Task: estimate the RPBE at r2SCAN's lattice result for the complex formed by interstitial hydrogen and hafnium-site titanium in ferroelectric orthorhombic HfO2 (charge -2, C1 symmetry, local vibrational mode: the 2nd highest of 3).
Answer: harmonic frequency ω 1374 cm⁻¹

Task: estimate the r²SCAN result for the complex formed by a silicon-on-carbon antisite defect and a silicon-on-carbon antisite defect in 4H-SiC (4H polytype, charge +2, Cs symmetry, local vibrational mode: the 3rd highest of 3, in a phonon gap) (remark: its lab check passed, but had no case like this).
Answer: harmonic frequency ω 655 cm⁻¹ and harmonic wavenumber for ²⁸Si → ³⁰Si isotopic substitution at the Si atom of the defect 647 cm⁻¹

Task: estimate the rev-vdW-DF2 result for the band of the Mo-N stretch of N bonded to two C and Mo (one mode per cell) at the reacting site after the step O-H* + Mo(NtBu)2(NMe2)2 → O-Mo(NtBu)2(NMe2)* + HNMe2 on α-cristobalite SiO2(101) with 4.9 single silanols per nm² (1.6 nm² cell) (remark: such values missed their lab check in r2SCAN+rVV10; the product may have lower forms).
Answer: harmonic frequency ω 569 cm⁻¹

Q: What does rev-vdW-DF2 give for the band of the Si-O stretch of OH bonded to Si (3 modes per cell) at the reacting site before the step O-H* + HfCl4 → O-HfCl3* + HCl on Si(100)-(2×1), with one OH and one H on each dimer, and every OH on the same side of the row (1.2 nm² cell)?
A: The mean harmonic wavenumber weighted by IR intensity is 788 cm⁻¹.

Task: estimate the rev-vdW-DF2 result for the band of the twist of NH2 bonded to Hf and Si (the higher in wavenumber of 2 such; one mode per cell) at the reacting site after the step N-H* + N-HfCl3* → (N)2HfCl2* + HCl (earlier: HfCl4 binds at N-H and loses Cl as HCl) on (0001) surface of β-Si3N4 bearing 6.0 NH2 and 6.0 NH per square nanometer (supercell cross-section 1.5 nm²) (remark: such values missed their lab check in r2SCAN+rVV10; the product may have lower forms).
Answer: harmonic frequency ω 918 cm⁻¹

Q: What does r²SCAN give for the complex formed by gallium-site lithium and gallium-site iron in hexagonal GaN (charge -2, Cs symmetry, local vibrational mode: the 7th highest of 9, in a phonon gap) (remark: its lab check passed, but had no case like this)?
A: The harmonic frequency ω is 423 cm⁻¹ and the harmonic mode frequency ω (defect Li as ⁶Li instead of ⁷Li) is 432 cm⁻¹.

Q: What does GGA-PBEsol give for the band of the symmetric C-H stretch of CH3 bonded to C (the higher in wavenumber of 2 such; one mode per cell) at the reacting site after the step ZnEt2 → ZnEt* + Et* on clean Ir(111) (supercell cross-section 1.0 nm²) (remark: such values missed their lab check in r2SCAN+rVV10; the product may have lower forms)?
A: The harmonic frequency ω is 2923 cm⁻¹.

Task: estimate the RPBE at r2SCAN's lattice result for Si on Ga's site next to a vacancy of Ga in zinc-blende GaP in F-43m (charge 0, Cs symmetry, local vibrational mode: the highest of 4, mainly a stretch of P-Si) (remark: the ground state's spin is unsure).
Answer: vibrational wavenumber in the harmonic approximation using a cell with 64 sites and a single k point 469 cm⁻¹

Q: What does PBEsol at r2SCAN's lattice give for zirconium-site magnesium in monoclinic ZrO2 in P2_1/c (charge 0, C1 symmetry, local vibrational mode: the only one, mainly a stretch of O-O) (remark: its lab check passed, but had no case like this)?
A: The harmonic frequency ω is 859 cm⁻¹.

Task: estimate the r2SCAN+rVV10 result for the band of the O-H stretch of hydrogen-bonded OH bonded to Ga and In (one mode per cell) at the reacting site before the step O-H* + O-SiMe2(NMe2)* → (O)2SiMe2* + HNMe2 (earlier: SiMe2(NMe2)2 binds at O-H and loses NMe2 as HNMe2) on amorphous InGaZnO4 surface carrying 6.9 × 10¹⁴ OH/cm² (supercell cross-section 1.2 nm²) (remark: such values missed their lab check in r2SCAN+rVV10; one small patch, and a learned potential made the glass).
Answer: harmonic frequency ω 2553 cm⁻¹ and ν̃_harm with H replaced by ²H 1875 cm⁻¹

Q: What does rev-vdW-DF2 give for the band of the bend of CH bonded to two C and three Mo (mixed with the C-C stretch of C bonded to three C and Mo; the 4th highest in wavenumber of 4 such; one mode per cell) at the reacting site after the step Pt(MeCp)Me3 → Pt(MeCp)Me2* + Me* on clean Mo(110) (supercell cross-section 1.1 nm²) (remark: such values missed their lab check in r2SCAN+rVV10; other bonds also changed, which the equation doesn't show; the product may have lower forms)?
A: The harmonic frequency ω is 897 cm⁻¹.

Q: What does rev-vdW-DF2 give for the band of the symmetric N-C stretch of CH3 bonded to N (one mode per cell) at the reacting site after the step SiMe3(NMe2) → SiMe3* + NMe2* on clean Rh(111) (supercell cross-section 1.0 nm²) (remark: such values missed their lab check in r2SCAN+rVV10; the product may have lower forms)?
A: The harmonic frequency ω is 893 cm⁻¹.

Task: estimate the RPBE at r2SCAN's lattice result for C on P's site next to Si on In's site in zinc-blende InP in F-43m (charge 0, C3v symmetry, local vibrational mode: the highest of 6 found about its light atoms, shared by the defect's Si and C) (remark: further local modes may be missing).
Answer: vibrational wavenumber in the harmonic approximation using a cell with 64 sites and a single k point 663 cm⁻¹

Task: estimate the RPBE at r2SCAN's lattice result for the complex formed by beryllium-site boron and beryllium-site boron in wurtzite BeO in P6_3mc (charge -2, C1 symmetry, local vibrational mode: the highest of 2, shared by the defect's B and B) (remark: its lab check passed, but had no case like this).
Answer: harmonic frequency ω 1395 cm⁻¹

Task: estimate the RPBE at r2SCAN's lattice result for the complex formed by a missing antimony atom and gallium-site beryllium in zinc blende GaSb (charge +2, C3v symmetry, local vibrational mode: the 2nd highest of 2).
Answer: vibrational wavenumber in the harmonic approximation using a cell with 64 sites and a single k point 258 cm⁻¹

Task: estimate the HSE06 at r2SCAN's lattice result for Si on As's site next to a vacancy of As in zinc-blende GaAs in F-43m (charge +2, Cs symmetry, local vibrational mode: the highest of 3, mainly a stretch of Ga-Si).
Answer: vibrational wavenumber in the harmonic approximation using a cell with 64 sites and a single k point 427 cm⁻¹

Q: What does r2SCAN+rVV10 give for the band of the bend of OH bonded to Al and Hf (the higher in wavenumber of 2 such; one mode per cell) at the reacting site after the step O-H* + HfCl4 → O-HfCl3* + HCl on hydroxylated α-Al2O3(1-102), with 4.1 terminal OH and 4.1 bridging OH per nm² (1.2 nm² cell) (remark: such values missed their lab check in r2SCAN+rVV10; the product may have lower forms)?
A: The harmonic frequency ω is 986 cm⁻¹ and the ν̃_harm with H replaced by ²H is 748 cm⁻¹.

Q: What does rev-vdW-DF2 give for the band of the C-O stretch of CO bonded to Ru (mixed with the C-O stretch of CO bonded to W; one mode per cell) at the reacting site before the step W(CO)5* → W(CO)4* + CO* (earlier: W(CO)6 dissociates at its bond to CO) on bare Ru(0001) (1.0 nm² cell) (remark: such values missed their lab check in r2SCAN+rVV10)?
A: The harmonic frequency ω is 1959 cm⁻¹.

Task: estimate the r²SCAN result for the complex formed by aluminum-site silicon and aluminum-site boron in 2H-AlN (charge 0, C1 symmetry, local vibrational mode: the 2nd highest of 3, mostly of atoms other than the defect's B and Si, in a phonon gap) (remark: its lab check passed, but had no case like this).
Answer: harmonic frequency ω 606 cm⁻¹ and ω_harm (defect B: ¹¹B → ¹⁰B) 607 cm⁻¹

Q: What does r²SCAN give for the complex formed by interstitial hydrogen and oxygen-site fluorine in cubic Sc2O3 (charge -1, C1 symmetry, local vibrational mode: the highest of 3)?
A: The harmonic frequency ω is 1406 cm⁻¹, the vibrational wavenumber in the harmonic approximation using a cell with 80 sites and a single k point is 1429 cm⁻¹ and the wavenumber ν̃ in the harmonic approximation for ²H on the defect's H site is 1006 cm⁻¹.

Task: estimate the r²SCAN result for the complex formed by zinc-site lithium and zinc-site aluminum in zinc blende ZnSe in F-43m (charge 0, Cs symmetry, local vibrational mode: the 2nd highest of 6).
Answer: harmonic frequency ω 390 cm⁻¹, vibrational wavenumber in the harmonic approximation using a cell with 64 sites and a single k point 398 cm⁻¹ and harmonic mode frequency ω (defect Li as ⁶Li instead of ⁷Li) 420 cm⁻¹

Task: estimate the PBEsol at r2SCAN's lattice result for Al on La's site next to a vacancy of O in hexagonal La2O3 in P-3m1 (charge 0, at a 4-fold site of O, C1 but nearly Cs symmetry, local vibrational mode: the 2nd highest of 2) (remark: its lab check passed, but had no case like this; may lie within the host's longitudinal optical band).
Answer: harmonic frequency ω 545 cm⁻¹

Q: What does rev-vdW-DF2 give for the band of the C-C stretch of CH3 bonded to C (mixed with the rock of CH3 bonded to C; N-C stretch of CH2 bonded to C and N; the lower in wavenumber of 2 such; 3 modes per cell) at the reacting site after the step Ge-H* + Hf(NEtMe)4 → Ge-Hf(NEtMe)3* + HNEtMe on H–Ge(100)(2×1) with one Ge–H bond per dimer atom (supercell cross-section 1.3 nm²) (remark: the product may have lower forms)?
A: The mean harmonic wavenumber weighted by IR intensity is 875 cm⁻¹.